Task: estimate the r2SCAN result for trigonal Pd2Al3 in P-3m1 (D5₁₃, tension along [10-10] with the transverse and shear stresses relaxed to zero).
Answer: dilatation at 1% applied strain in tension 0.5 %, dilatation at 2.5% applied strain in tension 1.2 %, dilatation at 5% applied strain in tension 2.2 %, dilatation at 7.5% applied strain in tension 3.3 %, dilatation at 10% applied strain in tension 4.3 % and dilatation at 12.5% applied strain in tension 5.2 %

Q: What does r2SCAN give for tetragonal Ru2Al3 in I4/mmm (Os2Al3-type phase, under pure shear stress on (001) along [010])?
A: The ΔV/V0 at shear strain γ = 21% is 3.7 %, the ΔV/V0 at shear strain γ = 22.9% is 4.4 %, the ΔV/V0 at shear strain γ = 24.5% is 5.0 %, the ΔV/V0 at shear strain γ = 26.2% is 5.7 % and the ΔV/V0 at shear strain γ = 28% is 6.6 %.

Q: What does r2SCAN give for cubic Ni3Si in Pm-3m (Cu3Au-type (L1_2), tensile loading in the [111] direction, zero transverse and shear stresses) (remark: past the first instability in r2SCAN)?
A: The dilatation at 25% applied strain in tension is 16.9 % and the dilatation at 27.5% applied strain in tension is 18.9 %.

Task: estimate the r2SCAN result for cubic W in Pm-3n (A15 structure, uniaxial tension along [110], all other stress components relaxed) (remark: past the first instability in r2SCAN).
Answer: dilatation at 17.5% applied strain in tension 6.4 %, dilatation at 20% applied strain in tension 7.0 %, dilatation at 22.5% applied strain in tension 7.6 % and dilatation at 25% applied strain in tension 8.1 %

Task: estimate the r2SCAN result for hexagonal Ru in P6_3/mmc (tensile axis ∥ [2-1-13], all other σij = 0).
Answer: dilatation at 1% applied strain in tension 0.5 %, dilatation at 2.5% applied strain in tension 1.3 % and dilatation at 5% applied strain in tension 2.5 %

Task: estimate the r2SCAN result for cubic LiF in Fm-3m (tensile axis ∥ [111], all other σij = 0) (remark: past the first instability in r2SCAN).
Answer: dilatation at 17.5% applied strain in tension 15.7 %, dilatation at 20% applied strain in tension 18.4 %, dilatation at 22.5% applied strain in tension 21.4 %, dilatation at 25% applied strain in tension 24.5 %, dilatation at 27.5% applied strain in tension 27.9 % and dilatation at 30% applied strain in tension 31.5 %

Q: What does r2SCAN give for a periodically ordered alloy containing 1 C_In per 8 In lattice sites in InP in F-43m (electrically neutral R3m cell of In7CP8, tensile test along [111], fully relaxed apart from the imposed strain) (remark: the cell distorts with no load, and only one orientation of that was followed)?
A: The dilatation at 15% applied strain in tension is 10.4 %, the dilatation at 16.7% applied strain in tension is 12.2 %, the dilatation at 17.5% applied strain in tension is 13.2 % and the dilatation at 18.1% applied strain in tension is 13.8 %.

Task: estimate the r2SCAN result for BAs in F-43m (in shear on (111) along [1-10], other stresses relaxed).
Answer: ΔV/V0 at shear strain γ = 21% 0.0 %, ΔV/V0 at shear strain γ = 24.5% -0.2 %, ΔV/V0 at shear strain γ = 28% -0.4 %, ΔV/V0 at shear strain γ = 31.5% -0.6 %, ΔV/V0 at shear strain γ = 35% -0.7 % and ΔV/V0 at shear strain γ = 38.5% -0.4 %

Task: estimate the r2SCAN result for hexagonal Ti2AlN in P6_3/mmc (MAX phase, uniaxial tension along [2-1-10], all other stress components relaxed).
Answer: dilatation at 15% applied strain in tension 8.7 % and dilatation at 17.5% applied strain in tension 9.9 %

Q: What does PBEsol give for hexagonal Co in P6_3/mmc (uniaxial deformation normal to the (11-20) planes, Poisson effect suppressed) (remark: past the first instability in PBEsol)?
A: The dilatation at 12% applied strain in tension is 12.0 %, the dilatation at 15% applied strain in tension is 15.0 %, the dilatation at 18% applied strain in tension is 18.0 %, the dilatation at 21% applied strain in tension is 21.0 %, the dilatation at 24% applied strain in tension is 24.0 % and the dilatation at 27% applied strain in tension is 27.0 %.

Q: What does r2SCAN give for cubic NiSi2 in Fm-3m (CaF2 prototype, tensile axis ∥ [110], all other σij = 0)?
A: The dilatation at 15% applied strain in tension is 6.6 %.